| Crystal | Symmetry | Method | Volume [Å³ per atom] |
|---|---|---|---|
| Ni(SO4)2 | No. 146 | r²SCAN+U | 14 |
| La6SnP2Te3 | No. 12 | r²SCAN+rVV10 | 32 |
| CeNiGa | Pnma | DFT-r2SCAN | 18 |
| Fe6CoRu | R-3m | DFT-r2SCAN | 12 |